Computed values

A (11-21)-oriented surface of hexagonal ErAgPb [P-62m] was studied in r²SCAN, where its specific surface energy equals 0.97 J/m^2. A (30-31)-oriented surface of hexagonal Y3Tl [P6_3/mmc] was studied in r²SCAN, where its specific surface energy equals 0.96 J/m^2. Within r²SCAN, the (1-10) surface of Gd8GaAl7O24 [P-1] is found to have a specific surface energy of 1.65 J/m^2. Within r²SCAN, the (021) surface of ScSi3 [Cmcm] is found to have a specific surface energy of 1.20 J/m^2.